Crystal  Space group  Functional  V/N [Å³/atom]
tetragonal ordered Rb₀.₅K₀.₅MgSb  P4mm, No. 99  PET-OMat-S (machine-learned potential)  34